Formula & Space group & Case & expt. & Method & Total magnetic moment per atom [μB per atom] \\
\hline
copper nickel chloride (CuNiCl$_4$) & Cmmm, orthorhombic & on the lattice of CuFeCl4 & - & GGA-PBE & 0.17 \\
sodium vanadium sulfide (NaVS$_2$) & C2/m, monoclinic & +4.5% biaxial strain in the (001) plane, other dimensions held & - & GGA-PBEsol & 0.00 \\
L12 Ni$_3$Fe & Pm-3m, cubic & at 7.5 GPa & Ni3Fe (Cu3Au type, Pm-3m) at ambient pressure: saturation moment per atom 1.2 μB (ordered, approximate) & GGA-PBEsol & 1.16 \\
Mn$_4$Te$_3$Se & R-3m, rhombohedral & +0.75% uniaxial strain along [0001] & - & GGA-PBEsol & 0.00 \\